With r2SCAN, we obtain for Ba3GeO5 (R3m) a largest electrons' part of the Pockels coefficient of 0.80 pm/V.